Computed values

| compound | system | functional | d(O_ads–Ir_surf), shortest [angstrom] | internal O-H bond length of the adsorbate [angstrom] |
|---|---|---|---|---|
| OH(ads) on Ir(111) with an initial acetylacetonate coverage of 1.9 per nm² | 1.61 nm² cell, acac: acetylacetonate | rev-vdW-DF2 | 2.00 | 0.98 |